Simulation summary

compound & space group & system & method & remark & segregation energy at the site closest to the fault plane (negative = bound) [eV] & minimum segregation energy among sites near the fault, negative if attractive [eV] \\
\hline
Al & Fm-3m & chromium replacing aluminum at the intrinsic stacking fault on the (111) plane & PBEsol on r2SCAN geometries & not checked against measurements; the reference site may not be converged; this method finds another magnetic state & 0.059 & -0.034 \\
Cu & Fm-3m & tantalum replacing copper at the intrinsic stacking fault on the (111) plane & PBEsol on r2SCAN geometries & not checked against measurements & 0.014 & -0.027 \\